[r²SCAN] baddeleyite-type HfO2, Hg_Hf, spin-polarized, total moment 0 μB at charge state 0 and 1 μB at charge state -1 (remark: a lower electronic state was found; the host also self-traps holes; such energies were too low in their lab check): vertical photoionization energy (hole release from charge 0) = 4.31 eV